{"formula": "ScRbCl3", "sg": "P6_3/mmc", "xc": "r²SCAN+D3", "heat of formation [eV per atom]": -2.31}
{"formula": "SnGa5Pt3", "sg": "P3m1", "xc": "r²SCAN", "heat of formation [eV per atom]": -0.59}